Computed values

## HfZr5B3N2 (Cm, No. 8)
MS-B86bl results
electronic DOS in a window of about ±0.4 eV centered on the Fermi energy: 0.406 states/eV per atom

## rhodium bismuth sulfide (RhBiS2) (R-3m, No. 166), manganese atom occupying a rhodium lattice site (Mn_Rh), doped with 25% manganese
optB86b-vdW results
electronic DOS in a window of about ±0.4 eV centered on the Fermi energy: 0.339 states/eV per atom
spin polarisation near the Fermi level: 5.91 %
maximum spin magnetic moment on a single atom: 3.382 Bohr magnetons

## magnesium zinc rhodium oxide (MgZnRhO4) (Imma, No. 74), indium atom occupying a zinc lattice site (In_Zn), substitution level 1/4
DFT-r2SCAN results
electronic DOS in a window of about ±0.4 eV centered on the Fermi energy: 0.350 states/eV per atom
spin polarisation near the Fermi level: -62.40 %
total magnetization of the cell: 2.997 Bohr magnetons
maximum spin magnetic moment on a single atom: 0.429 Bohr magnetons

## titanium copper antimonide (Ti5CuSb2) (C2/c, No. 15)
r2SCAN+D3(BJ)+SOC results
electronic DOS in a window of about ±0.4 eV centered on the Fermi energy: 1.064 states/eV per atom

## strontium calcium palladium antimonide (Sr2CaPd4Sb3) (P-4m2, No. 115), neutral palladium vacancy defect (Vac_Pd) (site 3 of 3), 30-site supercell
DFT-PBEsol results
electronic DOS in a window of about ±0.4 eV centered on the Fermi energy: 0.469 states/eV per atom

## Sn3Ge6Si (Cm, No. 8)
TPSS results
electronic DOS in a window of about ±0.4 eV centered on the Fermi energy: 0.052 states/eV per atom

## magnesium scandium iridium boride (Mg2Sc2Ir4B) (I4/mmm, No. 139)
r2SCAN+D3(BJ) results
electronic DOS in a window of about ±0.4 eV centered on the Fermi energy: 0.259 states/eV per atom

## calcium copper oxide (CaCu6O8) (Fm-3m, No. 225), neutral oxygen vacancy defect (Vac_O), 30-site supercell
DFT-r2SCAN results
electronic DOS in a window of about ±0.4 eV centered on the Fermi energy: 0.453 states/eV per atom

## L10 CoPt (P4/mmm, No. 123), bismuth atom occupying a platinum lattice site (Bi_Pt), substitution level 1/16
optPBE-vdW results
electronic DOS in a window of about ±0.4 eV centered on the Fermi energy: 1.244 states/eV per atom
spin polarisation near the Fermi level: -63.64 %
total magnetization of the cell: 34.88 Bohr magnetons
maximum spin magnetic moment on a single atom: 1.893 Bohr magnetons

## Ba8SrPt4 (P-1)
DFT-r2SCAN results
electronic DOS in a window of about ±0.4 eV centered on the Fermi energy: 0.646 states/eV per atom

## intermetallic Au2Ga2Sn (P6_3/mmc, No. 194), aluminum atom occupying a gallium lattice site (Al_Ga), substitution level 1/12
DFT (LDA) results
electronic DOS in a window of about ±0.4 eV centered on the Fermi energy: 0.331 states/eV per atom

## Ti6PdSb (Pm-3), Ni substituting for Pd, 1 in 4
DFT-PBEsol results
electronic DOS in a window of about ±0.4 eV centered on the Fermi energy: 1.137 states/eV per atom